Computed values

lanthanum pentaphosphide [P2_1/m] was studied in DFT-HSE06, where its calculated min. direct gap equals 1.35 eV and its calculated band gap including spin-orbit coupling equals 0.45 eV.
Sc(SO4)Cl [P4/nmm] was studied in r²SCAN + SOC, where its spin-orbit-induced spin splitting in the valence band equals 0.00 meV, its spin-splitting coefficient α_VB equals 0.00 eV Å, its spin-orbit-induced spin splitting in the conduction band equals 0.00 meV and its conduction band spin splitting parameter α_c equals 0.00 eV Å.
CaYbZn4 [Imm2] was studied in DFT-r2SCAN, where its spectral extent of optical hyperbolicity equals 0.00 eV and its interband ε_2 averaged over 800–2500 nm equals 48.
Ag3Co2Cl8 [C2/m] was studied in DFT-HSE06, where its largest absolute integrated magnetization in any Co atomic sphere equals 2.57 μ_B and its largest absolute integrated magnetization in any Ag atomic sphere equals 0.18 μ_B.
Within DFT-r2SCAN, 51R-silicon carbide [R3m] is found to have a m_e* of 0.51 m_0. As measured, SiC (alpha, wurtzite, P63mc) has an electron mass of 0.6 m_e (300 K).
Cs2CeNp3O12 [R-3m] was studied in r²SCAN+U, where its energy above the hull (EAH) equals 10 meV per atom and its crystallographic density D_x equals 6.29 g cm⁻³.
MgIn6Bi [C2/m] was studied in DFT-r2SCAN, where its N(E_F) with SOC equals 0.40 per eV per atom.
Within DFT-r2SCAN, the 119Sn Mössbauer spectrum of Ti10CuSn7 [P-31m] is found to have a site-averaged isomer shift δ_IS (CaSnO3 or SnO2 reference) of 1.73 mm/s.
Within DFT-r2SCAN, Y2In3 [Fdd2] is found to have an unscreened Drude plasma energy of 2.90 eV, a lowest principal unscreened plasma frequency of 2.29 eV, an energy of the lowest plasmon mode of 12.36 eV, a localised surface plasmon Q factor (−ε_1/ε_2) for 633 nm light of 0.11, a solar absorptance of an opaque sample of 43 % and a fraction of daylight transmitted by a 10-nm-thick film of 28 %.
Within r²SCAN+rVV10, Fr2TeS2 [Cmc2_1] is found to have an atomic volume of 37 Å³ per atom.
CuNi3O6 [Cmmm] was studied in r²SCAN+U, where its magnetization M equals 0.1 μ_B/atom.
Within DFT-r2SCAN, Cu2HfSe3 [C2/m] is found to have an atomic volume of 21 Å³ per atom.
CdMnO3 [R-3] was studied in r²SCAN+U, where its atomic volume equals 11 Å³ per atom.
Y3Si5 [Fdd2] was studied in DFT-r2SCAN, where its imaginary part of the interband dielectric function at 3 eV equals 15 and its imaginary part of the interband dielectric function at 5 eV equals 10.
Within r²SCAN shifted to the HSE06 gap, Ca3UO6 [R-3] is found to have a n_⊥c (λ = 589 nm) of 1.92 and a real part of the refractive index for E ∥ c at 589 nm of 1.90.
Within r²SCAN+rVV10, anticotunnite rubidium sulfide is found to have a modulus of rigidity (G) of 7.9 GPa, a tensile modulus of 20.7 GPa, a Poisson coefficient of 0.32, a crystallographic density D_x of 3.30 g cm⁻³, a modulus of hydrostatic compression of 18.3 GPa and an A_U of 0.36. Experimentally, Rb2S (Fm-3m) has a density of 2.912 g/cm³ (given as specific gravity).
Within DFT-r2SCAN, ScCrPd6 [P4/mmm] is found to have a plasma frequency ω_p of 3.26 eV, an rms Fermi velocity ⟨v_F²⟩^(1/2) of 2.69 ×10⁵ m/s, a figure of merit ρ_0λ of 14.9 ×10⁻¹⁶ Ω m², a smallest intraband plasma frequency of 3.10 eV, a highest plasma frequency ω_p in any direction of 3.33 eV and a resistivity scaling figure of merit ρλ for the best axis of 13.9 ×10⁻¹⁶ Ω m².
Within DFT-r2SCAN, CaFe2O4-type magnesium aluminate is found to have a rate of change of the band gap with pressure of 53.1 meV/GPa, a calculated band gap volume deformation potential of -11.4 eV, a calculated derivative of the smallest direct gap with respect to ln V of -11.4 eV and a modulus of hydrostatic compression of 215 GPa. As measured, MgAl2O4 (Pnma) has a bulk modulus of 213 GPa (calcium ferrite type, equation-of-state fit, K' fixed to 4).
Ba2SrFeO6 [Fm-3m] was studied in r²SCAN+U, where its site-resolved magnetic moment (Fe) equals 2.59 μ_B and its site-resolved magnetic moment (O) equals 0.17 μ_B.
Within DFT-HSE06, LiAgCuCl4 [Imma] is found to have a calculated band-gap energy of 1.9 eV.
Within DFT-r2SCAN, Yb4AmO(BO3)3 [Cm] is found to have an americium 5f occupation number per atom of 6.7, an americium 5f band centre (filled states only, Fermi level at zero) of -0.54 eV, a boron 2p occupation number per atom of 1.1, a boron 2p band centre (filled states only, Fermi level at zero) of -8.57 eV, an oxygen 2p occupation number per atom of 4.9 and an oxygen 2p band centre (filled states only, Fermi level at zero) of -6.72 eV.
Within r²SCAN+rVV10, Y8PTe3Se3 [R-3m] is found to have a calculated band gap including spin-orbit coupling of 0.00 eV.
Dy2CoSi2 [C2/m] was studied in DFT-r2SCAN, where its Dy 5d PDOS at E_F (states/eV/Dy atom) equals 0.62, its Co 3d PDOS at E_F (states/eV/Co atom) equals 0.61 and its Si 3p PDOS at E_F (states/eV/Si atom) equals 0.18.
In2CrPuO8 [Cmmm] was studied in DFT-r2SCAN, where its site-resolved magnetic moment (Cr) equals 1.65 μ_B and its site-resolved magnetic moment (Pu) equals 2.26 μ_B.